Calculated properties

When a Pb substitutional on Mo (PbMo) in TaW6Mo (Cmmm) (1 in 4) is calculated with rev-vdW-DF2, the density of states N(E) averaged over approximately E_F ± 0.4 eV is 0.471 states/eV per atom.
We ran PBEsol on Ti2TaSi6 (C222) and found that its density of states N(E) averaged over approximately E_F ± 0.4 eV is 0.317 states/eV per atom.
When Ru4IrRhCo8 (Pm) is calculated with MVS (remark: doubtful: the run may have ended in a false, metastable or unconverged electronic or spin state), the density of states N(E) averaged over approximately E_F ± 0.4 eV is 1.113 states/eV per atom, the spin polarisation in the vicinity of the Fermi level is -34.12 % and the largest atomic spin magnetic moment is 1.990 μ_B.
When an Ag substitutional on Pt (AgPt) in FePtCu2 (I-4m2) (1 in 8) is calculated with vdW-DF-C09, the density of states N(E) averaged over approximately E_F ± 0.4 eV is 0.729 states/eV per atom, the spin polarisation in the vicinity of the Fermi level is -59.57 %, the net spin magnetic moment per cell is 26.55 μ_B and the largest atomic spin magnetic moment is 2.994 μ_B.
We ran PBEsol on a neutral Co vacancy (VCo) (site 1 of 5) in Co7Ge (Pmm2) (32-atom cell) and found that its density of states N(E) averaged over approximately E_F ± 0.4 eV is 1.152 states/eV per atom, its spin polarisation in the vicinity of the Fermi level is -54.34 %, its net spin magnetic moment per cell is 38.4 μ_B and its largest atomic spin magnetic moment is 1.652 μ_B.
When CrRu2Pt3 (Amm2) is calculated with WC, the density of states N(E) averaged over approximately E_F ± 0.4 eV is 1.090 states/eV per atom.
We ran HSE06 on a Pb substitutional on In (PbIn) (site 2 of 3) in Pt3In2 (P63/mmc) (1 in 16) and found that its density of states N(E) averaged over approximately E_F ± 0.4 eV is 0.173 states/eV per atom.
When neutral interstitial Ta (Ta(i)) in TaW3S4Se4 (Imm2) (24-atom cell) is calculated with HSE06+D3(BJ), the density of states N(E) averaged over approximately E_F ± 0.4 eV is 0.200 states/eV per atom.
We ran PBEsol on Ti6PdBi (Pm-3) and found that its density of states N(E) averaged over approximately E_F ± 0.4 eV is 1.113 states/eV per atom.
When Lu3TlC (Pm-3m) is calculated with HSE12s, the density of states N(E) averaged over approximately E_F ± 0.4 eV is 0.109 states/eV per atom.
When an Ag substitutional on Zn (AgZn) in Rh2ZnSn4 (R-3m) (1 in 4) is calculated with TM, the density of states N(E) averaged over approximately E_F ± 0.4 eV is 0.420 states/eV per atom.
We ran HSEsol on neutral Bi on the Se site (BiSe) in ScBiSe (P4/nmm) (24-atom cell) and found that its density of states N(E) averaged over approximately E_F ± 0.4 eV is 0.382 states/eV per atom.
When a neutral Sn vacancy (VSn) (next to 2 Si and 2 Sn) in ordered Si0.5Ge0.125Sn0.375 (Cmm2) (32-atom cell) is calculated with r²SCAN, the density of states N(E) averaged over approximately E_F ± 0.4 eV is 0.204 states/eV per atom.
When LiTi3O6 (R3) is calculated with r²SCAN, the density of states N(E) averaged over approximately E_F ± 0.4 eV is 0.364 states/eV per atom, the spin polarisation in the vicinity of the Fermi level is 46.15 % and the largest atomic spin magnetic moment is 0.337 μ_B.
We ran LDA on a Sc substitutional on Ti (ScTi) in ordered Zr0.5Ti0.5IrCoZn (P-4m2) (1 in 4) (remark: doubtful: the average over energy may be far from the value at the Fermi level itself, and can even change the other way) and found that its density of states N(E) averaged over approximately E_F ± 0.4 eV is 0.425 states/eV per atom.
When a neutral C vacancy (VC) (next to 4 Hf and 2 Mo) in Hf2Mo2C3 (P-1) (35-atom cell) is calculated with HSEsol, the density of states N(E) averaged over approximately E_F ± 0.4 eV is 0.321 states/eV per atom.
We ran PBEsol on ordered Ta0.6Nb0.4 (I4/mmm) and found that its density of states N(E) averaged over approximately E_F ± 0.4 eV is 1.357 states/eV per atom.
We ran WC on Co3NiSi4 (P4/mmm) and found that its density of states N(E) averaged over approximately E_F ± 0.4 eV is 0.677 states/eV per atom, its spin polarisation in the vicinity of the Fermi level is -15.56 % and its largest atomic spin magnetic moment is 0.343 μ_B.
When HfPd3Ga2 (P-3m1) is calculated with TM, the density of states N(E) averaged over approximately E_F ± 0.4 eV is 0.458 states/eV per atom.
When HfTiSe4 (P2/m) is calculated with rev-vdW-DF2, the density of states N(E) averaged over approximately E_F ± 0.4 eV is 0.287 states/eV per atom and the ΔE_mix vs. P-3m1 HfSe2 and P-3m1 TiSe2 is 16.59 meV per atom.
When Y9AgPd5Cu3 (Cm) (far pair) is calculated with PBEsol, the density of states N(E) averaged over approximately E_F ± 0.4 eV is 0.698 states/eV per atom.
We ran PBEsol+SOC on neutral Pd on the Hf site (PdHf) in HfPd6In (P4/mmm) (32-atom cell) and found that its density of states N(E) averaged over approximately E_F ± 0.4 eV is 0.707 states/eV per atom.
When a neutral Ti-on-Nb antisite in TiNbGaC (P-6m2) (32-atom cell) is calculated with SG4, the density of states N(E) averaged over approximately E_F ± 0.4 eV is 0.335 states/eV per atom.
We ran optB86b-vdW on a neutral Sn vacancy (VSn) in Pd9Sn2Bi (P4/mmm) (24-atom cell) and found that its density of states N(E) averaged over approximately E_F ± 0.4 eV is 0.616 states/eV per atom.